Computed values

AgBiSeBr2 [Cmc21] by HSE06+D3 => theoretical least direct gap 1.41 eV, theoretical band gap with spin-orbit coupling 1.02 eV, density 7.05 g/cm³, energy above competing phases 0 meV/atom
K3As7 [R3] by HSE06 => theoretical least direct gap 2.11 eV
BaSrSnO4 [C2/m] by r2SCAN => theoretical least direct gap 3.50 eV
TlLuS2 [R-3m] by HSE06+D3 => theoretical least direct gap 3.19 eV, theoretical band gap with spin-orbit coupling 1.55 eV, density 7.65 g/cm³, energy above competing phases -41 meV/atom
BaZrSe3 [P-1] by HSE06 => theoretical least direct gap 2.23 eV
K2NaRhF6 [Fm-3m] by HSE06 => theoretical least direct gap 4.55 eV
CsSnI3 [R-3] by HSE06 => theoretical least direct gap 3.66 eV, density 3.75 g/cm³, energy above competing phases 26 meV/atom
rhombohedral double perovskite Ba2BiSbO6 by HSE06 => theoretical least direct gap 4.03 eV, density 7.46 g/cm³, energy above competing phases -10 meV/atom
CaLaH5 [P4/mmm] by r2SCANh => theoretical least direct gap 2.87 eV, density 3.73 g/cm³, energy above competing phases 6 meV/atom
K2Cd3Te4 [P42/mcm] by r2SCAN+rVV10 => theoretical least direct gap 1.65 eV
Rb2PO3F [Pnma] by r2SCAN => theoretical least direct gap 5.19 eV
Cs3LaV2O8 [P-3m1] by HSE06 => theoretical least direct gap 5.08 eV